Computed values

- Y5As2O10Cl (space group C2/m): r2SCAN shifted to the HSE06 gap energy at which direct absorption first reaches 1 per micrometre 4.48 eV, theoretical absorption onset relative to the band gap 0.15 eV, energy at which direct absorption first reaches 10 per micrometre 4.55 eV, direct optical absorption coefficient α at λ = 589 nm 0.00 per μm, ideal solar cell efficiency for a 0.5 μm thick absorber with direct absorption only 0.0 %
- K2SnCl4·H2O (space group Pnma): r2SCAN shifted to the HSE06 gap energy at which direct absorption first reaches 1 per micrometre 4.73 eV, theoretical absorption onset relative to the band gap 0.03 eV, energy at which direct absorption first reaches 10 per micrometre 4.92 eV, direct optical absorption coefficient α at λ = 589 nm 0.00 per μm, ideal solar cell efficiency for a 0.5 μm thick absorber with direct absorption only 0.0 %